Ba3Si6O6(CN2)3N4 (space group P1, #1) / PBE0 / calculated E_gap: 6.42 eV
ordered Hf0.5Ti0.5O2 (space group P212121, #19) / DFT-HSE06 / calculated E_gap: 4.19 eV; vs experiment: Hf0.5Ti0.5O2 (orthorhombic, Pbcn): optical gap = 3.42 eV (film, as deposited, indirect allowed transition, XPS Hf:Ti 0.48:0.52, optical absorption)
Bi4GeSe7 (space group P-3m1, #164) / DFT-HSE06 / calculated E_gap: 0.73 eV
Li2SnS2Cl2 (space group R-3m, #166) / DFT-r2SCAN / calculated E_gap: 1.90 eV
9R-Si (space group R-3m) / DFT-HSE06 / calculated E_gap: 1.05 eV; vs experiment: Si (adamantine, Fd-3m): band gap = 1.12 eV (300 K)
FrNb3O8 (space group R-3c, #167) / DFT-HSE06 / calculated E_gap: 4.22 eV
Nb4VBeZn2 (space group I4/mcm) / DFT-r2SCAN / calculated E_gap: 0.00 eV
BaAl2Si2 (space group Pnma, #62) / DFT-HSE06 / calculated E_gap: 0.00 eV
Ga3Rh5O12 (space group C2/c, #15) / DFT-HSE06 / calculated E_gap: 1.97 eV
Mg2TiN2F2 (space group R-3m, #166) / DFT-r2SCAN / calculated E_gap: 1.24 eV
Bi2Br5Cl (space group Pm) / DD-RSH-CAM with spin-orbit coupling / calculated E_gap: 1.67 eV
Sc3BO6 (space group Cmc21, #36) / DFT-HSE06 / calculated E_gap: 5.62 eV
LaNF2 (space group Immm, #71) / r2SCANh / calculated E_gap: 2.23 eV
Sr3Ir2O8 (space group P21/m, #11) / DFT-r2SCAN / calculated E_gap: 0.99 eV
NaInTe2 (space group I-42d) / DFT-HSE06 / calculated E_gap: 2.10 eV
La2NpO4S (space group Amm2, #38) / r2SCAN+U / calculated E_gap: 1.84 eV